First-principles data

When Si5C [Imm2, #44] (P = 6 GPa) is calculated with HSE12s, the electronic density of states near the Fermi level (within about 0.2 eV) is 0.027 states/eV per atom.
When InCuMg [I4mm, #107] is calculated with WC, the electronic density of states near the Fermi level (within about 0.2 eV) is 0.274 states/eV per atom.
We ran hybrid DFT (HSE06) on InCuZr [P63mc, #186] (at the lattice parameters of ZrAuIn) and found that its electronic density of states near the Fermi level (within about 0.2 eV) is 0.220 states/eV per atom.
When Nb2MoN3 [Cm, #8] is calculated with hybrid DFT (HSE06), the electronic density of states near the Fermi level (within about 0.2 eV) is 0.294 states/eV per atom.
When L10 IrTa (uniaxial strain ε = +1.5% along [100]) is calculated with LAK, the electronic density of states near the Fermi level (within about 0.2 eV) is 0.719 states/eV per atom, the average Fermi velocity is 6.238 10⁵ m/s, the total energy per atom referenced to zero strain is 3.858 meV/atom and the axial stress under uniaxial loading (tensile positive) is 4.699 GPa.
We ran DFT (LDA) on SnZnS2 [R-3m] and found that its electronic density of states near the Fermi level (within about 0.2 eV) is 0.108 states/eV per atom, its VRH shear modulus G is 28.24 GPa, its Young's modulus E in the Hill approximation is 75.96 GPa, its elastic stiffness constant C11 is 113.3 GPa, its elastic stiffness constant C12 is 66.71 GPa and its elastic stiffness constant C13 is 64.29 GPa.
When Al5Ta [P4/mmm, #123] is calculated with DFT (PBEsol), the electronic density of states near the Fermi level (within about 0.2 eV) is 0.572 states/eV per atom, the Drude plasma energy ħω_p averaged over directions is 7.080 eV, the in-plane Drude plasma frequency is 7.387 eV, the intraband plasma energy for polarisation parallel to the c axis is 6.422 eV, the orientationally averaged ρλ figure of merit is 8.219 10⁻¹⁶ Ω m² and the basal-plane resistivity scaling figure of merit (ρ0λ) is 7.847 10⁻¹⁶ Ω m².
We ran WC on Li2TiHf [P4mm, #99] (at the lattice parameters of HfTiAg2) and found that its electronic density of states near the Fermi level (within about 0.2 eV) is 0.857 states/eV per atom and its average Fermi velocity is 3.052 10⁵ m/s.